Computed values

formula, space group, method, volume [Å³/atom]
ZrNiAl2, R-3m, r2SCAN, 15.5
silver indium hafnium sulfide (AgInHfS3), "Cmcm, No. 63", r2SCAN, 23.3
Ca2Pd2Au5In, P4/mbm, r2SCAN, 19.8
strontium aluminum nitride (Sr3AlN3), "P63/m, No. 176", r2SCAN, 19.2